First-principles data

* tetragonal ordered ScSe0.8S0.2 (I4/m): rMS-RPBEl electronic density of states near the Fermi level (within about 0.2 eV) 0.413 states/eV per atom
* cubic La6In2N (Fm-3m): DFT (LDA) electronic density of states near the Fermi level (within about 0.2 eV) 0.879 states/eV per atom
* Zr2Pd2Au (Cmcm), (001) surface, 4.9 Å film: r2SCAN+D3(BJ)-ATM+SOC electronic density of states near the Fermi level (within about 0.2 eV) 0.702 states/eV per atom
* Sr2Rh, film, in (111) orientation,, ~8 Å thick: MS-B86bl electronic density of states near the Fermi level (within about 0.2 eV) 1.003 states/eV per atom
* tetragonal Ru2CuAl3 (P4/mmm): r2SCAN+SOC electronic density of states near the Fermi level (within about 0.2 eV) 0.318 states/eV per atom
* La2Au4Ag3, film, in (001) orientation,, thickness: approx. 7 Å, indexing: ordered cell: DFT-HSE06 electronic density of states near the Fermi level (within about 0.2 eV) 0.386 states/eV per atom
* orthorhombic Fe2Pt3 (Fdd2), (100) surface plane, thickness t = 4.6 Å: DFT-r2SCAN electronic density of states near the Fermi level (within about 0.2 eV) 0.736 states/eV per atom, spin polarization near the Fermi level -49.51 %, largest atomic spin magnetic moment 3.445 μ_B
* tetragonal Pd4AuZn5 (P4/mmm), (110) surface plane, thickness t = 8.1 Å: HSE12s (remark: doubtful) electronic density of states near the Fermi level (within about 0.2 eV) 0.344 states/eV per atom
* rhombohedral MoPd3 (R-3m): HISS electronic density of states near the Fermi level (within about 0.2 eV) 0.673 states/eV per atom, mean Fermi speed 5.998 10⁵ m/s
* monoclinic NbW2S5Te (Cm), 2D sheet, 1 ML: rVV10 electronic density of states near the Fermi level (within about 0.2 eV) 0.402 states/eV per atom
* tetragonal Sc4FeGa3 (P4/mmm), (110) surface plane, thickness t = 11.3 Å: DFT-r2SCAN electronic density of states near the Fermi level (within about 0.2 eV) 0.683 states/eV per atom
* L12 Ni3Ge, (111) surface plane, thickness t = 6.1 Å: DFT (LDA) electronic density of states near the Fermi level (within about 0.2 eV) 1.255 states/eV per atom
* tetragonal Zr2FeIn (P4/mmm), (110) surface plane, thickness t = 11.1 Å: rMS-RPBEl electronic density of states near the Fermi level (within about 0.2 eV) 0.660 states/eV per atom, spin polarization near the Fermi level 13.73 %, largest atomic spin magnetic moment 1.359 μ_B
* orthorhombic Mg3PdCu (Cmcm), (100) surface plane, thickness t = 6.7 Å: DFT-PBEsol (remark: doubtful) electronic density of states near the Fermi level (within about 0.2 eV) 0.367 states/eV per atom
* Ti5GaSb2 (I4/mcm), (101) surface, 9.2 Å film: DFT-r2SCAN electronic density of states near the Fermi level (within about 0.2 eV) 1.017 states/eV per atom
* La2AsSb, (110) film, about 9 Å thick ({100} on the underlying cubic axes): DFT-PBEsol electronic density of states near the Fermi level (within about 0.2 eV) 0.076 states/eV per atom